Calculated properties

mercury(II) amidochloride (Pmma) by HSE06 -> calculated smallest direct band-gap energy E_g,dir 3.98 eV, calculated E_gap with SO coupling 3.87 eV, calculated minimum vertical band gap in the presence of SOC 3.97 eV
bismuth telluride bromide (P3m1) by r2SCAN+rVV10 -> calculated smallest direct band-gap energy E_g,dir 1.45 eV, calculated E_gap with SO coupling 0.49 eV; vs measured: smallest direct gap 0.5 eV (295 K, absorption edge), band gap 0.6 eV (CdI2 type, approximate value)
Cd3NaRbS4 (Cm) by HSE06 -> calculated smallest direct band-gap energy E_g,dir 2.36 eV, calculated E_gap with SO coupling 2.36 eV
Sn2Cd2KCs3 (Pm) by r2SCAN -> calculated smallest direct band-gap energy E_g,dir 0.53 eV, calculated E_gap with SO coupling 0.51 eV